[DFT (PBE)] monoclinic NbW3CN3 in Cm: heat of formation = -0.43 eV atom⁻¹
[rigid-ion Morse (force field)] monoclinic zirconium dioxide, +0.75% equibiaxial strain in (001): strain energy E_s = 2.209 meV per atom, direction-averaged in-plane stress σ_ip (positive for tension) = 3.992 GPa
[DFT (PBE)] triclinic ordered Zr0.25Hf0.25Ti0.5O2 in P-1, +2% biaxial strain parallel to (001), zero out-of-plane strain (remark: doubtful): conduction-band effective mass = 1.13 m_e
[DFT (PBE)] Al4P3As in P-4m2, +0.75% biaxial strain in the (001) plane: volume per atom = 21.7 Å³ per atom
[r2SCAN meta-GGA] orthorhombic barium zirconium selenide (BaZrSe3) in Pnma: heat of formation = -1.95 eV atom⁻¹
[DFT-LDA] half-Heusler ScNiBi in F-43m: theoretical minimum direct band gap = 1.209 eV
[AM05] rhombohedral ScInO3 in R3c, pressurized to 6 GPa: conduction-band effective mass = 0.40 m_e
[MACE-MPA-0 (machine-learned potential)] tetragonal Sr2NbZrO6 in P4/mmm: Voigt–Reuss–Hill shear modulus = 77.58 GPa, isotropic Young's modulus in the Voigt–Reuss–Hill (VRH) scheme = 200.2 GPa, elastic modulus C11 = 316.3 GPa, elastic modulus C12 = 81.01 GPa, elastic modulus C13 = 81.97 GPa, elastic modulus C33 = 306.5 GPa